Simulation summary

formula  space group  theory  enthalpy of formation [eV atom⁻¹]
Ga3Al2P3As2  R3m, rhombohedral  r2SCAN  -0.6
Al3B2As5  Imm2, orthorhombic  PBEsol  -0.1